DFT results

## cubic ruthenium monosilicide (RuSi) [Pm-3m], under a constant hydrostatic tension of 2 GPa, in shear on (110) along [001], other stresses relaxed, stress and strain counted from the hydrostatic state
r2SCAN results
remark: past the first instability in r2SCAN
interatomic distance of the most elongated Ru-Si neighbor pair at 14% applied shear strain: 2.742 Å
interatomic distance of the most elongated Ru-Si neighbor pair at 17.5% applied shear strain: 2.811 Å
interatomic distance of the most elongated Ru-Si neighbor pair at 21% applied shear strain: 2.883 Å
interatomic distance of the most elongated Ru-Si neighbor pair at 24.5% applied shear strain: 2.957 Å
interatomic distance of the most elongated Ru-Si neighbor pair at 28% applied shear strain: 3.031 Å
interatomic distance of the most elongated Ru-Si neighbor pair at 31.5% applied shear strain: 3.105 Å

## scandium-doped HfO<sub>2</sub> in the polar Pca2_1 phase, Sc on 12.5% of cation sites with compensating V_O on 3.12% of O sites, (001) film at +2% biaxial strain, one quasi-random Hf28Sc4O62 cell, uniform polarization reversal through the tetragonal structure
PBEsol results
remark: not checked against measurements; the tetragonal structure is distorted
energy difference between the reversed and initial states at fixed dopant positions: 36.5 meV per formula unit
ferroelectric polarization P<sub>s</sub> along c, half of the total reversal 2P_s: 43.7 μC/cm2

## reaction 2 Co(s) + SiH(CH3)3(g) → Co2Si(s) + 1/2 C(s) + 5/2 CH4(g)
optB88-vdW//rev-vdW-DF2 results
remark: not checked against measurements
reaction energy without zero-point or thermal corrections: -1.50 eV
Gibbs free energy of reaction at 200 °C and 1 bar partial pressure of each gas: -2.20 eV
Gibbs free energy of reaction at 300 °C and 1 bar partial pressure of each gas: -2.35 eV
Gibbs free energy of reaction at 400 °C and 1 bar partial pressure of each gas: -2.49 eV

## periclase (magnesium oxide), aluminum incorporated on the magnesium sublattice adjacent to boron incorporated on the magnesium sublattice, charge +2, Cs symmetry, local vibrational mode: the highest of 4
r2SCAN results
remark: its lab check passed, but had no case like this
change in harmonic wavenumber when the defect's boron-11 atom is replaced by boron-10: 42.1 cm-1

## amorphous In-Ga-Zn oxide (In:Ga:Zn = 3:2:1), In atom (bonded to 6 O; 2.74 Å from the defect) at interstitial H (charge +1; as a hydroxyl; nearest metals Ga at 2.5 Å, In at 2.6 Å, Ga at 2.6 Å, In at 2.7 Å and In at 2.8 Å)
LAK on r2SCAN geometries results
remark: such values missed their lab check, which had only other elements; a learned potential made the glass
¹¹⁵In nuclear quadrupole coupling constant (C_Q): 197 MHz

## α-cristobalite SiO<sub>2</sub>(101) with a single-silanol density of 4.9 nm⁻², reaction O-H* + Mg(EtCp)2 → O-Mg(EtCp)* + EtCpH (first ligand exchange), 1.63 nm² cell
r2SCAN+rVV10 results
zero-point correction to the barrier height measured from the adsorbed reactants: -0.11 eV
ZPE correction to the TS energy (relative to separated reactants): -0.02 eV
ZPE(separated products) − ZPE(separated reactants): -0.02 eV

## bixbyite indium oxide, carbon incorporated on the oxygen sublattice adjacent to titanium incorporated on the indium sublattice, in its lowest form at each charge
DD-r2SCAN results
remark: the supercell may bias an open shell's anisotropy; not checked against measurements
min. slope of formation energy vs. (001) biaxial tensile strain across orientational variants of the defect, q = +2, E<sub>F</sub> = VBM: -65 meV/%
largest (most positive) strain derivative of the formation energy among defect orientations, (001) biaxial tension, charge state +2, Fermi level at the valence band maximum: 90 meV/%
strain derivative of the defect formation energy for uniaxial stress along [110] (tensile strain positive), charge state +2, E<sub>F</sub> at the VBM, minimum over defect orientations: -25 meV/%
max. dE_f/dε over orientations (uniaxial stress ∥ [110], tensile ε > 0, q = +2, E<sub>F</sub> = E<sub>VBM</sub>): 44 meV/%

## polar orthorhombic (Pca21) Hf0.5Zr0.5O2 with Mg on 6.25% of the cation sites and Ta on 12.5% of the cation sites, stress-free, one quasi-random Hf13Zr13Ta4Mg2O64 cell, single domain, axis 1 the long one and 3 along the polarization as counted from fluorite
r2SCAN results
remark: not checked against measurements
e33: -1.50 C/m²
e31: -2.51 C/m²
e32: -1.75 C/m²
e15: -0.36 C/m²
e24: 0.64 C/m²

## β-silicon nitride [P6<sub>3</sub>/m], carbon incorporated on the silicon sublattice adjacent to the nitrogen vacancy, on the N site with 3 Si neighbours at a mean 1.74 Å, net spin 1 μB at charge -2 and 0 μB at charge -3, in a metastable form at charge -2
r2SCAN results
remark: it has rearranged away from the named sites; the same atoms are lower as another defect; such barriers missed their lab check, and real ones can be far lower
classical e⁻ capture barrier (CCD curve crossing, q<sub>initial</sub> = -2): 0.37 eV
Marcus activation energy for electron capture by the defect in charge state -2: 0.10 eV
hole capture barrier from Marcus theory (initial charge state -3): 1.02 eV

## triclinic Ge<sub>4</sub>SeS<sub>3</sub> [P-1], sodium in an interstitial position, an ordered alloy, with the pure elements as reservoirs
rev-vdW-DF2 with HSE06 band edges results
remark: a lower state may be missing; not checked against measurements
defect formation energy E^f for a mid-gap Fermi level: 0.29 eV
energetically most favorable charge state, Fermi level halfway between VBM and CBM: 1 e

## a-Ga<sub>2</sub>O<sub>3</sub>, 11 non-hydroxyl O atoms (those within 4 Å of the defect) at interstitial H (charge -1; as a hydroxyl; nearest metals Ga at 2.5 Å, Ga at 2.6 Å, Ga at 3.1 Å, Ga at 3.1 Å and Ga at 3.2 Å)
r2SCAN results
remark: not checked against measurements; a learned potential made the glass; metals trap two of the electrons; includes a lasting rearrangement of the glass; without the cell's charged background, about 0.2 eV higher per unit of positive charge
site-averaged initial-state O 1s CLBE shift relative to the same sites without the defect: -0.18 eV

## fluorinated α-Al2O3(0001), with 15.3 F per nm², reaction Al(NH2)2* + F* + NH3(g) → Al(NH2)3* + HF(g) at a top Al atom (originally bonded to 3 O and 3 F), 1.37 nm² cell
ωB97M-V//r2SCAN+rVV10 results
remark: not checked against measurements; a state may be metastable
ligand-uptake reaction energy: 0.97 eV

## the reaction SiBr2Cl* → SiBr2* + Cl* on Sc/Si-terminated ScSi(010) (axes c < a < b)
rev-vdW-DF2 results
remark: not checked against measurements
energy change of the surface reaction, each species adsorbed on its own: -1.27 eV

## tetragonal InAlP<sub>2</sub> [P-4m2], boron in an interstitial position
r2SCAN with HSE06 band edges results
remark: a lower state may be missing; such peaks were too low in GaN
PL peak position for radiative hole capture by the 0 charge state: 1.12 eV

## TiN(001)/monoclinic HfO<sub>2</sub>(010)/TiN(001) capacitor with excess oxygen (7.5 atoms/nm²), Ti atom (bonded to 5 N at 2.06 to 2.14 Å and 1 O at 2.10 Å; bonded to the added O; 2.3 Å into the electrode from the electrode's outer plane) at interstitial O (0.3 Å into the electrode from the electrode's outer plane) in a stack
PBEsol ΔSCF on r2SCAN geometries results
remark: atoms' shifts narrowly missed their lab check; one small model of the interface; includes a wider rearrangement of the stack; atoms move off their sites
Ti 2p3/2 BE (vs. E<sub>F</sub>, calibrated to one measured line): 455.85 eV
Ti 2p BE shift vs. the mean BE inside the defect-free electrode: 0.28 eV
initial-state Ti 2p CLS vs. the mean electrode-interior line without the defect: 0.28 eV
Ti 2p BE shift due to core-hole screening, relative to the mean line inside the electrode with the defect absent: 0.00 eV

## monoclinic hafnium oxide, lanthanum incorporated on the hafnium sublattice adjacent to copper in an interstitial position, net spin 0 μB at charge 0 and 1 μB at charge -1, in a metastable form at charge 0
HISS results
remark: one charge is never the lowest (negative U)
mass-weighted lattice relaxation ΔQ between the 0 and -1 charge states: 3.00 amu^½ Å
largest atomic displacement between the 0 and -1 charge states: 0.22 Å

## non-crystalline In-Zn oxide of metal composition In:Zn = 2:1, O atom (bonded to 4 In and 1 Zn; 3.18 Å from the defect) at an O vacancy with one H 2.8 Å away (charge -1; as H on metal; the missing O was bonded to 3 In; the metals nearest to the vacant site are In at 1.4 Å, Zn at 2.0 Å, Zn at 2.4 Å, In at 2.5 Å and Zn at 3.2 Å)
HSE06 on r2SCAN geometries results
remark: such values missed their lab check; a learned potential made the glass; the structure isn't a minimum in HSE06; it may ionize in a larger cell; metals trap two of the electrons, and in HSE06 such forms are almost never as stable as charge +1
C_Q(¹⁷O): -1.69 MHz

## hexagonal cadmium sulfide (CdS) [P6<sub>3</sub>mc], wurtzite structure, in tension along [2-1-10], other stresses relaxed
r2SCAN results
lateral strain normal to both the tensile axis and [0001] at 1% elongation: -0.5 %
lateral strain normal to both the tensile axis and [0001] at 2.5% elongation: -1.2 %
lateral strain normal to both the tensile axis and [0001] at 5% elongation: -2.5 %
lateral strain normal to both the tensile axis and [0001] at 7.5% elongation: -4.0 %
lateral strain normal to both the tensile axis and [0001] at 10% elongation: -5.5 %
lateral strain normal to both the tensile axis and [0001] at 12.5% elongation: -7.1 %

## Si(100)-(2×1), with one Br on each dimer atom, O atom (in Cl2MoO2; bonded to Mo) of reacted MoO2Cl2 (turned into BrCl2MoO2 (with Br from the slab, on Si)), coverage 0.85 per nm²
HSE06 ΔSCF on r2SCAN+rVV10 geometries results
remark: its lab check passed, but had no case like this; other products may be lower; less sure, as electrons probably drifted into a level that the hole pulls down
E<sub>B</sub>(O 1s) (adsorbate-free surface E<sub>vac</sub> = 0, calibrated to one experimental line): 536.74 eV

## cubic zirconium nitride (ZrN) [Fm-3m], in shear on (110) along [001], other stresses relaxed
r2SCAN results
ΔV/V<sub>0</sub> at shear strain γ = 1.4%: 0.0 %
ΔV/V<sub>0</sub> at shear strain γ = 3.5%: 0.0 %
ΔV/V<sub>0</sub> at shear strain γ = 7%: 0.0 %
ΔV/V<sub>0</sub> at shear strain γ = 10.5%: 0.0 %
ΔV/V<sub>0</sub> at shear strain γ = 14%: 0.0 %
ΔV/V<sub>0</sub> at shear strain γ = 17.5%: 0.0 %

## HZO (HfZrO<sub>4</sub>) [Pc], aluminum incorporated on the zirconium sublattice adjacent to titanium incorporated on the hafnium sublattice, an ordered alloy, in its lowest form at each charge
HSE06 results
remark: not checked against measurements
formation energy relative to the unstrained crystal at -1.5% hydrostatic volume strain, charge -1, Fermi energy at the valence band edge: -108 meV
formation energy relative to the unstrained crystal at +1.5% hydrostatic volume strain, charge -1, Fermi energy at the valence band edge: 73 meV
change in defect formation energy at -2% biaxial strain in the (001) plane for charge state -1, with the Fermi level at the VBM: -319 meV
change in defect formation energy at +2% biaxial strain in the (001) plane for charge state -1, with the Fermi level at the VBM: 38 meV
change in defect formation energy at -1% strain under uniaxial stress along [100], charge state -1, Fermi level at the VBM: 18 meV
change in defect formation energy at +1% strain under uniaxial stress along [100], charge state -1, Fermi level at the VBM: -51 meV

## second transition state in the aqueous cleavage of the Si-O bond of Si(OSiH3)2(O⁻)-OSiH3 (a cluster model of SiO2 in an alkali) by F⁻, 3 further explicit waters, etchant at 1 mol/L, associative path; at this point: Si-O forms and Si-O breaks
ωB97M-V/SMD//B3LYP-D4 results
remark: a structure keeps a stray imaginary mode; continuum solvation is poor at so high a charge
Si-O Wiberg bond order (bond to the leaving group): 0.21
q<sub>IAO</sub>(central Si): 1.87 e
q<sub>IAO</sub>(leaving O): -1.03 e

## Ga_Si defect near the interface of SiO<sub>2</sub> with the polar faces of GaN, 5.9 Å into the amorphous SiO2 from interface 1, the Ga face, (0001), of GaN against SiO2, at a site bonded to 4 O
TASK results
remark: one site in one model; one charge is only metastable; the same calculation in HSE06 missed its lab check
defect transition level (0/-1) above E<sub>V</sub> of GaN: -0.34 eV

## cubic GaAl<sub>3</sub>P<sub>4</sub> [P-43m], cadmium incorporated on the aluminum sublattice, an ordered alloy
HSE06 results
remark: not converged with the cell's size; not checked against measurements
photoluminescence linewidth at 300 K for recombination of a conduction-band electron with the defect in charge state 0: 0.27 eV

## hexagonal hafnium diboride (HfB<sub>2</sub>) [P6/mmm], V_B–F complex
r2SCAN results
remark: not checked against measurements
log₁₀ c<sub>v</sub> for 50% F trapping at 100 °C (c<sub>v</sub> in vacancies per host atom): -44.3
log₁₀ c<sub>v</sub> for 50% F trapping at 400 °C (c<sub>v</sub> in vacancies per host atom): -24.8
log₁₀ c<sub>v</sub> for 50% F trapping at 800 °C (c<sub>v</sub> in vacancies per host atom): -15.7

## reaction Ru(C2H5)Cp(CO)2* → Ru(C2H5)Cp(CO)* + CO* on Ru(10-15) precovered with 8.9 CO per nm², 1.69 nm² cell
harmonic transition-state theory on RPBE//rev-vdW-DF2 results
remark: may be too fast, as any rise to the separated fragments isn't counted; the reactant is unbound in this method, so this means little
log10 k<sub>fwd</sub> (s⁻¹) at 200 °C: 8.6
log10 k<sub>fwd</sub> (s⁻¹) at 300 °C: 9.4
log10 k<sub>fwd</sub> (s⁻¹) at 400 °C: 9.9

## clean Co(0001), I atom (bonded to Hf, and to 3 Co of the surface) of intact adsorbed HfI4, coverage 1.19 per nm²
PBEsol ΔSCF on r2SCAN+rVV10 geometries results
remark: its lab check passed, but had no case like this
I 3d5/2 binding energy (referenced to the Fermi level, calibrated to one measured line): 620.00 eV

## non-crystalline In-Zn oxide of metal composition In:Zn = 1:1, In atom (bonded to 5 O and 1 H; to 6 O without the defect; 1.97 Å from the defect) at an O vacancy holding one H (charge +1; as H on metal; the missing O was bonded to 3 In and 1 Zn; nearest metals Zn at 1.8 Å, In at 2.2 Å, In at 2.3 Å, In at 2.8 Å and In at 2.9 Å)
LAK on r2SCAN geometries results
remark: such values missed their lab check, which had only other elements; a learned potential made the glass
¹¹⁵In nuclear quadrupole coupling constant (C_Q): 250 MHz

## cubic cadmium telluride (CdTe) [F-43m], Al substituting for Cd at an undissociated screw dislocation, Burgers vector 1/2⟨110⟩, line along ⟨110⟩, core structure: shuffle set, in the middle of a six-membered ring, one defect per 18.5 Å of line
dielectric-dependent r2SCAN hybrid on r2SCAN geometries results
remark: the same calculation in r2SCAN missed its lab check in Si
defect–dislocation interaction energy at defect charge q = +1, with attraction counted as positive: 0.09 eV

## wet-chemical oxidation of the Si-Si bond in the silicon model cluster SiH<sub>3</sub>-SiH<sub>3</sub> by aqueous HO<sub>2</sub>⁻, no further explicit waters, etchant at 1 mol/L, multistep oxidation
LC-ωPBE-D3(BJ)/SMD//B3LYP-D4 results
remark: this method missed its lab check; with so few waters the separated reactants lie too high, so the etchant seems too reactive
Gibbs free energy of the reactant complex relative to the separated reactants at 25 °C: 24.3 kJ mol⁻¹
activation free energy from the separated reactants to the first transition state (Si–O bond formation) at 25 °C: 33.0 kJ mol⁻¹
ΔG(IM1) vs. separated reactants (bond intact, 25 °C): -0.5 kJ mol⁻¹
Gibbs energy of the second transition state relative to the separated reactants, Si–O forms and Si–O breaks, 25 °C: 26.7 kJ mol⁻¹
ΔG(IM2) relative to isolated reactants (adduct, T = 25 °C): -1.0 kJ mol⁻¹
Gibbs energy of the third transition state relative to the separated reactants (Si-O forms, Si-Si breaks and O-O breaks, 25 °C): 37.9 kJ/mol

## Sr,Ta co-doped antipolar orthorhombic Pbca HfO<sub>2</sub> with 3.12% Sr and 6.25% Ta on the cation sites, stress-free, one quasi-random Hf29Ta2SrO64 cell
LDA results
remark: not checked against measurements
smallest of the three pseudocubic lattice parameters: 4.957 Å
intermediate pseudocubic lattice parameter: 5.011 Å
longest cell edge in the pseudocubic setting: 5.183 Å

## CH<sub>3</sub>CHOH(ads) on CO-precovered Mo(110) with a CO areal density of 10.7 × 10^14 cm⁻², 1.12 nm² cell
optB88-vdW//rev-vdW-DF2 results
remark: the same calculation in rev-vdW-DF2 missed its lab check on clean surfaces; includes a transfer of charge that depends on the cell, and is probably overstated
formation energy (gas-phase references: CH<sub>4</sub>, H<sub>2</sub>O, H<sub>2</sub>): 1.73 eV